Computed values

Within DFT-HSE06, a (110)-oriented surface of GaNiSc₂ (No. 123) (6.8 Å thick layer) is found to have a calculated band gap of 0.0 eV.
Within DFT-HSE06, a (001) film of TlCO₂H (about 9 Å thick, with sulfur in place of the outermost oxygen) is found to have a calculated smallest direct gap of 3.266 eV.
Within HSE06+D3, LaPtI (P-3m1) is found to have a calculated smallest direct gap of 1.540 eV.
Within DFT-PBEsol, C₂Nb₄SSn (No. 187) is found to have a density of states within about 0.2 eV of the Fermi level of 0.448 states/eV per atom, a shear modulus (Hill average) of 98.21 GPa, a Young's modulus (Hill average) of 251.6 GPa, an elastic constant C11 of 307.1 GPa, an elastic constant C12 of 108.2 GPa and an elastic constant C13 of 147.0 GPa.
Within HISS+SOC, a (001)-oriented surface of Ca₂LaO₆Sb (No. 14) (8.2 Å thick layer) (remark: doubtful: it includes the strain energy of another functional's geometry) is found to have a surface energy of 1.2 J/m².
Within DFT-PBEsol, PtAuAg2 (C2/m) is found to have a volume of 16 Å³ per atom.
Within N12, the (001) surface of Pd3AgZn (C2/m) (21.1 Å film) (remark: doubtful: it includes the strain energy of another functional's geometry) is found to have a surface energy of 1.4 J/m².
Within PBEsol+D3(BJ), Al₄AsPSb₂ (No. 38) is found to have a calculated widest gap near the Fermi level of 0.617 eV and a calculated gap between filled and empty levels of 0.617 eV.
Within PET-OMAD-S (machine-learned potential), the (100) surface of Pb3Sn2S4Se (I4mm) (8.3 Å film) is found to have a surface energy of 0.3 J/m².
Within DFT-PBEsol, a (110)-oriented surface of Al₃CoCuNi (No. 99) (4.1 Å thick layer) is found to have a net moment of 0.1 μB per atom.
The (11-20) surface of CdZn3Se2Te2 (P3m1) (8.4 Å film) was studied in DFT (LDA) (remark: doubtful: it includes the strain energy of another functional's geometry), where its surface energy equals 0.3 J/m².
A sheet of AsClSe (No. 12) (number of layers: 1) was studied in rVV10, where its ionization potential equals 6.2 eV.
AlO₄Os (No. 14) was studied in DFT-PBEsol (remark: doubtful), where its volume equals 10 Å³ per atom.
Within SOGGA, a sheet of CrMn₃Te₈ (No. 166) (2L) is found to have a density of states within about 0.2 eV of the Fermi level of 0.403 states/eV per atom, a spin polarisation near the Fermi level of 37.11 % and a largest spin moment on one atom of 3.193 μB.
Within SCAN+rVV10, Ti8C6SbAs (P2/m) is found to have an energy of formation of -0.9 eV per atom.
Y4Ga3Au (Cm) was studied in DFT-r2SCAN, where its bulk modulus equals 75 GPa.
Within optB88-vdW, a (101̄0)-oriented surface of MnNi₅ (No. 189) (11.1 Å thick layer) (remark: doubtful: it includes the strain energy of another functional's geometry) is found to have a surface energy of 2.9 J/m².
A neutral Pd vacancy (4-fold site) in ScPd7P2 (I4/mmm) (30-atom cell, from the pure elements) was studied in N12 (remark: doubtful: it includes the strain energy of another functional's geometry), where its defect formation energy equals 1.4 eV.
As₂In₅N₃ (No. 166) was studied in DFT-PBEsol, where its elastic constant C33 equals 145.8 GPa, its elastic constant C44 equals 51.51 GPa, its Poisson's ratio (Hill average) equals 0.346, its longitudinal speed of sound in a polycrystal equals 4.525 km/s, its transverse speed of sound in a polycrystal equals 2.196 km/s and its elastic Debye temperature equals 289.6 K.
C substituting for B (C_B) (6-fold site) in BFeTa (No. 157) (1 in every 9 substituted) was studied in DFT-PBEsol, where its density of states within about 0.4 eV of the Fermi level equals 0.607 states/eV per atom and its largest spin moment on one atom equals 0.002 μB.
The (010) surface of Mg2CdZnSe4 (Cm) (10.4 Å film) was studied in r2SCAN+D3(BJ), where its electron affinity equals 3.6 eV.
AsTaTe (No. 71) was studied in DFT-PBEsol, where its density of states within about 0.2 eV of the Fermi level equals 0.517 states/eV per atom, its shear modulus (Hill average) equals 61.87 GPa, its Young's modulus (Hill average) equals 156.7 GPa, its Poisson's ratio (Hill average) equals 0.266, its longitudinal speed of sound in a polycrystal equals 4.329 km/s and its transverse speed of sound in a polycrystal equals 2.443 km/s.
Si₂TiZr₂ (No. 127) was studied in PET-OMAD-S (machine-learned potential), where its volume equals 17 Å³ per atom.
Within HISS+SOC, a (001)-oriented surface of AgS₂ (No. 205) (9.2 Å thick layer) is found to have a density of states within about 0.2 eV of the Fermi level of 0.466 states/eV per atom.